Calculated properties

Calculations on KEu2I5 (No. 14) with r²SCAN+rVV10 yield a hydrostatic pressure coefficient of the energy gap of -118 meV/GPa, a theoretical band gap volume deformation potential of 2.49 eV, a theoretical direct-gap volume deformation potential a_V of 2.49 eV, a d(log moment)/d(log volume) of 0.00 and a bulk modulus of 21.1 GPa.
Calculations on Rb4Ce3PuS8 (No. 166) with r²SCAN+rVV10 shifted to the HSE06 gap yield a theoretical absorption edge offset above E_g of 0.00 eV, a threshold energy for direct absorption of 10 per micrometer of 4.56 eV, a direct absorption coefficient at 589 nm of 0.00 per μm and an ideal solar conversion efficiency of a 0.5 micron thick PV cell without phonon-assisted absorption of 8.2 %.
With HSE, we obtain for C14H20O2 (P-1) a theoretical E_g of 4.42 eV.
With r²SCAN, we obtain for Ti4NbIr5 (P4/mmm) a volume per atom of 15.1 Å³ per atom.
Calculations on CuNiI4 (No. 5) with r²SCAN+U+rVV10 shifted to the HSE06 gap yield a static refractive index n(0) of 2.72, a high-frequency dielectric constant ε_∞ of 7.41, a refractive index at 589 nm of 2.42, a double refraction at long wavelengths of 0.305, a Δn(589 nm) of 0.779 and a threshold energy for direct absorption of 1 per micrometer of 1.13 eV.
With r²SCAN, we obtain for BaPdCuSb2 (P4/nmm) a 5p-projected electron count per Ba site in the occupied bands of 6.0, an occupied Ba 5p band centre relative to E_F of -13.50 eV, a 4d-projected electron count per Pd site in the occupied bands of 9.4, an occupied Pd 4d band centre relative to E_F of -3.31 eV, a 3d-projected electron count per Cu site in the occupied bands of 9.8 and an occupied Cu 3d band centre relative to E_F of -2.78 eV.
With r²SCAN+rVV10, we obtain for CuGe2Te4 (No. 111) an electronic density of states at the Fermi level N(E_F) of 0.41 per eV per atom.
With r²SCAN+U shifted to the HSE06 gap, we obtain for MnIn2F6 (No. 2) a threshold energy for direct absorption of 1 per micrometer of 3.84 eV, a theoretical absorption edge offset above E_g of 0.29 eV, a threshold energy for direct absorption of 10 per micrometer of 4.38 eV, a direct absorption coefficient at 589 nm of 0.00 per μm and an ideal solar conversion efficiency of a 0.5 micron thick PV cell without phonon-assisted absorption of 0.2 %.
With r²SCAN, we obtain for ScTi2Cu6 (No. 166) a plasma frequency ω_p of 3.68 eV, a root mean square (RMS) electron velocity on the Fermi surface of 3.21 ×10⁵ m/s, a product of resistivity and mean free path of 13.4 ×10⁻¹⁶ Ω m², a minimum plasma frequency of 3.64 eV, a max. plasma freq. of 3.77 eV and an electrical resistivity times electron mean free path (ρ·λ) for transport along the best axis of 13.2 ×10⁻¹⁶ Ω m².
With r²SCAN, we obtain for Cu2ZnSiTe2Se2 (No. 42) a main component V_zz of the EFG tensor at Se of 24.6 ×10²¹ V/m² and an asymmetry parameter of the electric field gradient at Se of 0.20.
With r²SCAN, we obtain for TlCd2SbO6 (R3) an n-type DOS effective mass of 0.16 m_e, an effective density of states for electrons at T = 300 K of 1.6e+18 cm^-3, an E_CB2 − E_CB1 of 4.47 eV, a hole effective mass of 3.2 m_e, a density-of-states mass m_d* for holes of 5.1 m_e and a VB effective density of states at 300 K of 2.9e+20 cm^-3.
With r²SCAN+U+rVV10, we obtain for MnFe2I8 (C2/m) a main component V_zz of the EFG tensor at Mn of 1.07 ×10²¹ V/m², an asymmetry parameter of the electric field gradient at Mn of 0.22, a modulus of the manganese nuclear quadrupole coupling e²Qq/h of 8.50 MHz, a highest zero-field quadrupole resonance frequency of the Mn nuclei of 2.53 MHz, a main component V_zz of the EFG tensor at Fe of -3.25 ×10²¹ V/m² and an asymmetry parameter of the electric field gradient at Fe of 0.61.